Computed values

We ran GGA-PBEsol on a (001)-oriented MnP-type NiSi surface (t_film = 11.2 Å) and found that its work function is 4.53 eV. When NiSi (Pnma) is measured, the work function is 4.82 eV.
When a (110)-oriented NiCuAl2 surface [No. 123] (t_film = 4.1 Å) is calculated with GGA-PBEsol, the work function is 4.78 eV.